First-principles data

Compound & Space group & Method & Remark & Result \\
\hline
Sn4Si3 & R3m & SCAN & - & density of states within about 0.4 eV of the Fermi level 0.111 states/eV per atom \\
S4 Se4 Ti1 Zr3 & P3m1, No. 156 & DFT (LDA) & - & density of states within about 0.4 eV of the Fermi level 0.480 states/eV per atom \\
yttrium sesquicarbide & I-43d, No. 220 & DFT-PBEsol & - & density of states within about 0.4 eV of the Fermi level 0.358 states/eV per atom \\
MnCoPd2Ge8 (manganese cobalt palladium germanide) & I4mm, No. 107 & DFT-r2SCAN & not the ground state & density of states within about 0.4 eV of the Fermi level 0.487 states/eV per atom; spin polarisation near the Fermi level -10.76 %; largest spin moment on one atom 3.283 μB \\